Sc5Te4 in I4/m, neutral Te-on-Sc antisite (12-fold site), 27-atom cell by r²SCAN => average outward displacement of the defect's nearest neighbors 0.049 Å, maximum host-atom displacement 0.512 Å
monoclinic LaBi₂Sc₃O₉ in Cm by r²SCAN => orientationally averaged effective hole mass (harmonic average) 1.308 m_0
Ag2CuSnSe4 in I-42m, (100) surface, 14.2 Å film by r²SCAN => surface energy per unit area 0.55 J/m2
triclinic MoSi₃C₄ in P1, neutral C vacancy (site 2 of 4), 32-atom cell, from the pure elements by AM05 (remark: doubtful: it includes the strain energy of another functional's geometry) => defect formation enthalpy ΔHf 1.32 eV
monoclinic strontium metaantimonate (SrSb₂O₆) in C2/m by vdW-DF2 (remark: doubtful) => orientationally averaged effective hole mass (harmonic average) 3.550 m_0
monoclinic LaY₅C₃Se₃ in Cm by vdW-DF3-opt1 => formation energy per atom -1.25 eV/atom
MgHf2Ni2 in P4/mbm, (100) surface, 7.2 Å film by rMS-RPBEl => work function Φ 3.82 eV
monoclinic ScInGaN₃ in C2/m, Al-for-Ga substitution (site 1 of 2), 1 in 4 by r2SCAN+D3(BJ)-ATM => substitution energy -2.10 eV
tetragonal WPtAg in P4/nmm by r²SCAN => average DOS within approximately ±0.4 eV of the Fermi level 0.405 states/eV per atom
tetragonal Mn₂Ni₁₂InGa in I4/mmm by SevenNet-0 (machine-learned potential) => modulus of rigidity (Hill average) 44.00 GPa, Young's modulus (Voigt–Reuss–Hill average) 119.3 GPa, highest Γ-point phonon frequency of the simulation cell 254.6 cm-1, ΔE_mix vs. P4/mmm MnNi₆Ga and P4/mmm MnNi₆In 2.637 meV/atom, Poisson's ratio from the Hill-averaged bulk and shear moduli 0.356, isotropic aggregate VP 4.691 km s⁻¹
cadmium germanium diphosphide chalcopyrite, S-for-P substitution, 1 in 16 by PET-OMat-S (machine-learned potential) => substitution energy -0.15 eV
monoclinic MnV₂S₆ in C2/m, sheet, 1 layer by LDA => average DOS within approximately ±0.2 eV of the Fermi level 0.697 states/eV per atom, highest spin moment of any atom 0.000 Bohr magnetons
monoclinic ordered GeS₀.₅Te₀.₅ in P2₁/m by HSEsol+SOC => calculated bandgap 0.73 eV
Sc3PdAg3O8 in C2/m by r²SCAN => lattice constant a 10.95 Å, b lattice parameter 6.285 Å, unit cell dimension c 7.523 Å
ZnLaSn in I4/mmm by PET-OMat-S (machine-learned potential) => bulk modulus K 55 GPa
cubic Ti₄Co₇Ge₆ in Im3̄m, W-for-Ge substitution, 1 in 12 by r2SCAN+rVV10 => substitution energy 1.62 eV
monoclinic Ba₂V₃O₉ in P2₁ by SOGGA => calculated largest eigenvalue gap in the neighborhood of the Fermi level 1.782 eV, calculated HOMO-LUMO gap 0.081 eV
Pb5SSe3Te in I4mm, (100) surface, 4.3 Å film by BLYP (remark: doubtful: it includes the strain energy of another functional's geometry) => surface energy per unit area 0.05 J/m2
TiV2Mo in F-43m, (110) surface, 8.6 Å film by PBEsol => average DOS within approximately ±0.2 eV of the Fermi level 1.488 states/eV per atom
cubic Cs₂TlMnCl₆ in Fm3̄m by HSE12s => highest spin moment of any atom 4.414 Bohr magnetons
cubic MnRhNiAl in F4̄3m by PBEsol => total magnetic moment per atom 1.08 μB per atom
Nb₃ReSe₈, W-for-Nb substitution (site 3 of 3) in a sheet, 1 in 9 by PBEsol => work function Φ 5.30 eV
rhombohedral indium(II) telluride (InTe) in R3̄m, sheet, 2 layers by r2SCAN+D3(BJ) => ionisation energy 5.27 eV
tetragonal LaSc₅Al₄ in P4/mmm, Sr-for-La substitution, 1 in 4 by r²SCAN => lattice constant a 3.381 Å, unit cell dimension c 18.97 Å, average bond length at the dopant site (12 nearest neighbors) 3.552 Å, change in average atomic volume 1.056 %
tetragonal Hf₃NbCN₂ in I4mm by PBEsol (remark: without LO-TO splitting) => ω_max(Γ) 669 cm-1
rhombohedral MgY₄Zn₂Al(101̄0) slab in R3̄m, 7.3 Å film by r²SCAN => surface energy per unit area 1.23 J/m2
tetragonal TiCo₃(100) slab in I4/mmm, 3.6 Å film by PBEsol => mean distance to the closest neighbouring atom 2.316 Å, film thickness (nucleus to nucleus) 2.302 Å, shortest interatomic distance 2.298 Å
tetragonal TaTiNb₂Zn₁₂ in I4/mmm by r2SCAN+rVV10 => average DOS within approximately ±0.4 eV of the Fermi level 0.411 states/eV per atom, ΔE_mix vs. P4/mmm TaNbZn₆ and P4/mmm TiNbZn₆ -3.516 meV/atom
rhombohedral Ba₂Pt₆GeAs(112̄0) slab in R3̄m, 6.7 Å film by HSEsol => calculated bandgap 0.00 eV
hexagonal dimagnesium silicide (Mg₂Si) in P6̄2m, neutral Si vacancy (site 1 of 2), 54-atom cell, Mg-rich by r²SCAN => defect formation enthalpy ΔHf 1.14 eV
rhombohedral Cs₄BeAs₂ in R3̄m by PBE0+SOC => calculated bandgap 2.11 eV
stillwellite-type LaBSiO₅ in P3₁, neutral Cu interstitial, 24-atom cell by HSE06 => calculated largest eigenvalue gap in the neighborhood of the Fermi level 2.601 eV, calculated HOMO-LUMO gap 1.349 eV, net spin magnetisation per cell 1 Bohr magnetons